CaY2InN [P4/mmm] was studied in HSE06, where its compression modulus equals 80 GPa. Within PBEsol, MoRu4Ni3 [Pmm2] is found to have a compression modulus of 287 GPa. Within HSE06, PbCd3Se2S2 [Cm] is found to have a compression modulus of 31 GPa. PtAu8 [I4/mmm] was studied in PBEsol, where its compression modulus equals 186 GPa. Within MACE-MPA-0 (machine-learned potential), La2InGe2 [P4/mbm] is found to have a compression modulus of 61 GPa. InGaCrAlO6 [R3] was studied in r2SCAN, where its compression modulus equals 219 GPa. MgBeSn2As4 [I-4] was studied in PBEsol, where its compression modulus equals 58 GPa. Fe5Co2Pd2Ni [P4/mmm] was studied in r2SCAN, where its compression modulus equals 180 GPa. Pb6S5 [C2/m] was studied in PET-MAD-S 1.6 (machine-learned potential), where its compression modulus equals 43 GPa. Pt2ZnGa2 [P-3m1] was studied in PBEsol, where its compression modulus equals 157 GPa. Within PET-MAD-S 1.6 (machine-learned potential), Ca3Au9Sn2 [C2/m] (remark: doubtful: it relaxed to a cell whose proportions differ from the given one's by over 8%) is found to have a compression modulus of 83 GPa. Ti6WO12 [R-3] was studied in PBEsol, where its compression modulus equals 191 GPa. PtPd5Ag4 [P4/mmm] was studied in EAM (force field), where its compression modulus equals 152 GPa. ZrNbSe4 [P2/m] was studied in rVV10, where its compression modulus equals 40 GPa. Within MACE-MPA-0 (machine-learned potential), Rb4NiO4 [C2/m] is found to have a compression modulus of 24 GPa. Within PET-OMat-S (machine-learned potential), Mg2AgInS4 [I-42m] is found to have a compression modulus of 53 GPa. Ta2CoAl3 [P6_3/mmc] was studied in PBEsol, where its compression modulus equals 184 GPa. In experiments on MnS (Fm-3m), the bulk modulus is 81 GPa (alabandite, isothermal, static compression). alpha-MnS [Fm-3m] was studied in r2SCAN, where its compression modulus equals 76 GPa. chalcopyrite cadmium tin arsenide was studied in rev-vdW-DF2, where its compression modulus equals 47 GPa. Within MACE-MPA-0 (machine-learned potential), CsRbK2Lu4P4O2 [Amm2] is found to have a compression modulus of 29 GPa. Within PET-OMAD-S (machine-learned potential), Zr6Ru2LiZn3 [I4mm] is found to have a compression modulus of 116 GPa. Within PBEsol, Ba3Sr2Pd [Immm] is found to have a compression modulus of 13 GPa. KRb3Li4Te4 [I4mm] was studied in r2SCAN, where its compression modulus equals 20 GPa. SrAlO3 [Pm-3m] was studied in MACE-MPA-0 (machine-learned potential), where its compression modulus equals 137 GPa. Ta8V [I4/mmm] was studied in PBEsol, where its compression modulus equals 206 GPa. CrMo2C2 [C2/m] was studied in PBEsol, where its compression modulus equals 285 GPa. Ga2GeS [I-42d] was studied in SevenNet-0 (machine-learned potential), where its compression modulus equals 42 GPa. Within PET-OMat-S (machine-learned potential), TaVGe [P4/nmm] is found to have a compression modulus of 186 GPa. Within SG4, RbAu3Se2 [P-3m1] is found to have a compression modulus of 13 GPa. Within PBEsol, NbSiSb [P4/nmm] is found to have a compression modulus of 147 GPa. Rb2AgCl7 [C2/m] was studied in PBEsol, where its compression modulus equals 12 GPa. Zr2Nb2Pd [I4/mmm] was studied in PBEsol, where its compression modulus equals 152 GPa.